Computed values

Al4NiRhIr2 [P4mm, no. 99] ((001)-plane biaxial strain: +1.5%) was studied in r2SCAN+rVV10, where its near-Fermi-level density of states (DOS, window half-width ≈ 0.2 eV) equals 0.314 states/eV per atom.

tetragonal MgF2 ((001)-plane biaxial strain: -1.2%) was studied in PET-OMAD-S+D3(BJ) (machine-learned potential), where its strain energy equals 1.896 meV/atom and its half-trace of the in-plane stress tensor (compression negative) equals -2.392 GPa.